DFT results

With r²SCAN, we obtain for the AgMg–a-HfO2 interface (remark: a learned potential made the glass) a vacuum work function of the electrode cleaved from the insulator of 3.504 eV and an unrelaxed W_sep of 1.955 J/m^2.
Calculations on the crystalline Zr3ScN4–a-ZrO2 interface, with 4.5 O/nm² at the interface with r²SCAN (remark: a learned potential made the glass) yield a vacuum work function of the electrode cleaved from the insulator of 5.345 eV.
With r²SCAN, we obtain for the Pt3Ti–a-ZrO2 interface (remark: a learned potential made the glass) a vacuum work function of the electrode cleaved from the insulator of 4.572 eV and an unrelaxed W_sep of 2.015 J/m^2.
Calculations on the largely disordered RhZr–a-ZrO2 interface, with 4.5 O/nm² at the interface with r²SCAN (remark: a learned potential made the glass) yield a vacuum work function of the electrode cleaved from the insulator of 4.072 eV.
Calculations on the Ir3Y–a-HfSiO4 interface with r²SCAN (remark: a learned potential made the glass) yield a vacuum work function of the electrode cleaved from the insulator of 2.843 eV and an unrelaxed W_sep of 1.582 J/m^2.
With r²SCAN, we obtain for largely disordered Tl3Tc on amorphous HfO2 with 2 O/nm² between them (remark: a learned potential made the glass) a vacuum work function of the electrode cleaved from the insulator of 4.033 eV and an unrelaxed W_sep of 1.364 J/m^2.
With r²SCAN, we obtain for the crystalline Mo3Os–a-HfO2 interface (remark: a learned potential made the glass) a vacuum work function of the electrode cleaved from the insulator of 4.023 eV and an unrelaxed W_sep of 2.971 J/m^2.
Calculations on the Y3Ir–a-HfO2 interface with r²SCAN (remark: a learned potential made the glass) yield a vacuum work function of the electrode cleaved from the insulator of 2.928 eV.
With r²SCAN, we obtain for CoRu on amorphous HfO2 (remark: a learned potential made the glass) a vacuum work function of the electrode cleaved from the insulator of 4.473 eV and an unrelaxed W_sep of 1.965 J/m^2.
Calculations on W3Tl on amorphous ZrO2 with r²SCAN (remark: a learned potential made the glass) yield a vacuum work function of the electrode cleaved from the insulator of 4.254 eV and an unrelaxed W_sep of 0.959 J/m^2.
Calculations on the crystalline HfZrN2–a-Al2O3 interface with r²SCAN (remark: a learned potential made the glass) yield a vacuum work function of the electrode cleaved from the insulator of 4.035 eV and an unrelaxed W_sep of 1.278 J/m^2.
Calculations on the Ni3Mn–a-HfO2 interface with r²SCAN (remark: a learned potential made the glass) yield a vacuum work function of the electrode cleaved from the insulator of 4.315 eV and an unrelaxed W_sep of 1.964 J/m^2.
Calculations on the crystalline CuTa–a-HfO2 interface, with 2 O/nm² at the interface with r²SCAN (remark: a learned potential made the glass) yield a vacuum work function of the electrode cleaved from the insulator of 4.684 eV and an unrelaxed W_sep of 3.545 J/m^2.
With r²SCAN, we obtain for the largely disordered Zn3Hf–a-HfO2 interface, with 4.5 O/nm² at the interface (remark: a learned potential made the glass) a vacuum work function of the electrode cleaved from the insulator of 4.686 eV.
Calculations on the crystalline Zr3TiN4–a-Al2O3 interface with r²SCAN (remark: a learned potential made the glass) yield a vacuum work function of the electrode cleaved from the insulator of 2.354 eV and an unrelaxed W_sep of 1.628 J/m^2.
With r²SCAN, we obtain for the crystalline WC–a-ZrO2 interface, with 7 O/nm² at the interface (remark: a learned potential made the glass) a vacuum work function of the electrode cleaved from the insulator of 5.598 eV.
With r²SCAN, we obtain for crystalline Zr3TaN4 on amorphous HfO2 (remark: a learned potential made the glass) a vacuum work function of the electrode cleaved from the insulator of 4.157 eV and an unrelaxed W_sep of 1.280 J/m^2.
Calculations on the crystalline NbZrN2–a-Al2O3 interface, with 7 O/nm² at the interface with r²SCAN (remark: a learned potential made the glass) yield a vacuum work function of the electrode cleaved from the insulator of 5.333 eV.
With r²SCAN, we obtain for the Sb3Sc–a-HfSiO4 interface (remark: a learned potential made the glass) a vacuum work function of the electrode cleaved from the insulator of 3.535 eV and an unrelaxed W_sep of 0.988 J/m^2.
Calculations on the crystalline Ru3Os–a-Al2O3 interface with r²SCAN (remark: a learned potential made the glass) yield a vacuum work function of the electrode cleaved from the insulator of 5.051 eV and an unrelaxed W_sep of 1.292 J/m^2.
Calculations on the crystalline V3MoC4–a-Al2O3 interface, with 4.5 O/nm² at the interface with r²SCAN (remark: a learned potential made the glass) yield a vacuum work function of the electrode cleaved from the insulator of 5.078 eV.
With r²SCAN, we obtain for the crystalline Mo3Ta–a-ZrO2 interface, with 4.5 O/nm² at the interface (remark: a learned potential made the glass) a vacuum work function of the electrode cleaved from the insulator of 5.220 eV and an unrelaxed W_sep of 3.579 J/m^2.
Calculations on the crystalline MoTaN2–a-Al2O3 interface with r²SCAN (remark: a learned potential made the glass) yield a vacuum work function of the electrode cleaved from the insulator of 4.912 eV and an unrelaxed W_sep of 1.524 J/m^2.
With r²SCAN, we obtain for crystalline HfN on amorphous HfSiO4 with 4.5 O/nm² between them (remark: a learned potential made the glass) a vacuum work function of the electrode cleaved from the insulator of 4.722 eV.
With r²SCAN, we obtain for the Bi3Ag–a-HfO2 interface (remark: a learned potential made the glass) a vacuum work function of the electrode cleaved from the insulator of 4.144 eV and an unrelaxed W_sep of 0.257 J/m^2.
Calculations on the Al3Cd–a-HfO2 interface with r²SCAN (remark: a learned potential made the glass) yield a vacuum work function of the electrode cleaved from the insulator of 4.135 eV and an unrelaxed W_sep of 2.013 J/m^2.
With r²SCAN, we obtain for crystalline TaN on amorphous Al2O3 with 2 O/nm² between them (remark: a learned potential made the glass) a vacuum work function of the electrode cleaved from the insulator of 5.937 eV and an unrelaxed W_sep of 2.094 J/m^2.
Calculations on the largely disordered CrHf–a-HfSiO4 interface, with 4.5 O/nm² at the interface with r²SCAN (remark: a learned potential made the glass) yield a vacuum work function of the electrode cleaved from the insulator of 3.835 eV.
Calculations on largely disordered Ca3Ni on amorphous HfO2 with 4.5 O/nm² between them with r²SCAN (remark: a learned potential made the glass) yield a vacuum work function of the electrode cleaved from the insulator of 2.950 eV.
Calculations on crystalline Cr3Al on amorphous Al2O3 with 2 O/nm² between them with r²SCAN (remark: a learned potential made the glass) yield a vacuum work function of the electrode cleaved from the insulator of 4.726 eV and an unrelaxed W_sep of 2.061 J/m^2.
With r²SCAN, we obtain for the Mn–a-Al2O3 interface (remark: a learned potential made the glass) a vacuum work function of the electrode cleaved from the insulator of 4.251 eV and an unrelaxed W_sep of 2.231 J/m^2.
With r²SCAN, we obtain for Ru3Tc on amorphous ZrO2 (remark: a learned potential made the glass) a vacuum work function of the electrode cleaved from the insulator of 4.505 eV and an unrelaxed W_sep of 2.280 J/m^2.